When FePd3Pt2 (Cmmm, orthorhombic) is calculated with r²SCAN, the density of states at the Fermi level is 0.71 per eV per atom.
When La2MgAlN (P4/mmm, tetragonal) is calculated with r²SCAN, the density of states at the Fermi level is 0.26 per eV per atom.
When La2Ag3Sn6 (Cmcm) is calculated with r²SCAN, the density of states at the Fermi level is 0.39 per eV per atom.
We ran r²SCAN on BaCa2Mg3 (P4/mmm, tetragonal) and found that its density of states at the Fermi level is 0.95 per eV per atom.